We ran rSCAN on Hf3ZrSn4S16 (P2/m) (remark: doubtful: it includes the strain energy of another functional's geometry) and found that its formation energy referenced to the Imma phases of ZrSnS4 and HfSnS4 is 0.097 meV per atom.